Calculated properties

Task: estimate the LAK on r²SCAN geometries result for a Ga atom (bonded to 4 O at 1.80 to 1.94 Å) in a-InGaZnO4 at a low density of 4.75 g/cm³ (defect-free, quenched sample 3) (remark: such values missed their lab check; a learned potential made the glass).
Answer: quadrupole coupling C_Q of ⁷¹Ga 26.5 MHz

Q: What does r²SCAN+rVV10 give for the band of the Si-N stretch of NH bonded to Hf and Si (mixed with the motion of the slab's own bonds; one mode per cell) at the reacting site after the step N-H* + Hf(MeCp)2Me(OMe) → N-Hf(MeCp)2(OMe)* + CH4 on β-Si3N4(0001) with 6.0 NH2/nm² and 6.0 NH/nm² (1.5 nm² cell) (remark: such values missed their lab check in r2SCAN+rVV10; the product may have lower forms)?
A: The harmonic wavenumber is 878 cm-1.

Task: estimate the rev-vdW-DF2 on r²SCAN+rVV10 geometries result for Pt single atom + V_Se(top) in free-standing 1H-WSe2 monolayer (remark: the same calculation in r2SCAN+rVV10 missed its lab check).
Answer: binding energy (at its deepest site, against the free atom, positive if bound) 5.93 eV, energy relative to the free atom (at the transition state for passing through) -0.96 eV, energy relative to an adatom on the pristine sheet (at its deepest site) -3.27 eV and energy relative to an adatom on the pristine sheet (at the transition state for passing through) 1.70 eV

Task: estimate the DFT (r2SCAN) result for C replacing Al paired with H in an interstitial position in alpha-aluminium oxide (R-3c, no. 167) (charge 0, atom: O with 1 C at 1.45 Å and 3 Al at 1.92 to 2.23 Å, 1.4 Å from the defect).
Answer: Bader charge of O (ground state) -1.41 e and change in the Bader charge of O (from the perfect crystal) 0.26 e

Q: What does scalar-relativistic MP2 give for the neon–rhenium neutral-atom pair in isolation (lowest electronic state found, relative to the separate atoms) (remark: not checked against measurements; lacks spin-orbit coupling, which matters here)?
A: The interaction energy (1.5 Å apart) is 10.14 eV, the interaction energy (1.6 Å apart) is 7.151 eV, the interaction energy (1.8 Å apart) is 3.469 eV, the interaction energy (2 Å apart) is 1.835 eV, the interaction energy (2.2 Å apart) is 1.028 eV and the interaction energy (2.4 Å apart) is 0.586 eV.

Q: What does hybrid DFT (HSE06) give for wurtzite-structure Zn0.67Mg0.33O with 2.08% cation-site occupancy by tin and 2.08% charge-compensating metal-site vacancies (stress-free, one quasi-random Zn30Mg16SnO48 cell) (remark: not checked against measurements)?
A: The lattice constant a is 3.275 Å and the lattice constant c is 5.146 Å.

Task: estimate the rev-vdW-DF2 on r²SCAN+rVV10 geometries result for the reaction Si-CH3 + HF → Si-F + CH4 of one molecule with one Si-CH3 bond in low-k organosilicate glass (SiCOH) with a 1:3 CH3:Si ratio (Si30C10O55H30 supercell) (at one 1.83 Å bond picked as typical, with the attacked Si bonded to 3 O and 1 C, and the leaving C to 3 H and 1 Si at angles of 110°, 111° and 112° to the bond) (remark: barely checked against measurements; the glass is a bond-switching model; probably about 0.2 eV too low, to judge by coupled cluster on molecules).
Answer: transition-state energy (relative to the free gas and the empty glass) 1.43 eV and activation barrier (from the molecule's lowest state beside the bond) 1.85 eV

Task: estimate the r²SCAN + transition-state theory with a kT/h prefactor result for a Si dangling bond (three O back bonds) near the SiO2/Si(110) interface (model 2) (3.5 Å into the amorphous SiO2 from interface 1, total charge 0, reaction: Si• + H2 → Si-H + H) (remark: one path at one site in one model; the same calculation in HSE06 missed its lab check).
Answer: log10 of the zero-point-corrected forward rate per second (at 125 °C) 6.2, log10 of the zero-point-corrected forward rate per second (at 400 °C) 9.1, log10 of the zero-point-corrected reverse rate per second (at 125 °C) 11.0 and log10 of the zero-point-corrected reverse rate per second (at 400 °C) 12.0